Calculated properties

Ni2(SO4)3 (C2/c); r2SCAN+U; density of states at the Fermi level 0.27 per eV per atom